Computed values

Ba<sub>3</sub>Ta<sub>2</sub>S<sub>7</sub> (barium tantalum sulfide) in I4/mmm / r²SCAN+rVV10 / Drude plasma frequency 3.16 eV / root mean square (RMS) electron velocity on the Fermi surface 6.79 ×10⁵ m/s / resistivity–mean free path product (ρλ) 34.2 ×10⁻¹⁶ Ω m² / ω<sub>p</sub>,min 0.47 eV / maximum Drude plasma frequency 3.85 eV / resistivity–mean free path product along the best axis 23.0 ×10⁻¹⁶ Ω m²
intermetallic Hf<sub>3</sub>Nb<sub>3</sub>Al<sub>2</sub> in Pmmm / r2SCAN meta-GGA / Drude plasma frequency 3.44 eV / root mean square (RMS) electron velocity on the Fermi surface 2.95 ×10⁵ m/s / resistivity–mean free path product (ρλ) 14.1 ×10⁻¹⁶ Ω m² / ω<sub>p</sub>,min 2.92 eV / maximum Drude plasma frequency 3.99 eV / resistivity–mean free path product along the best axis 10.2 ×10⁻¹⁶ Ω m²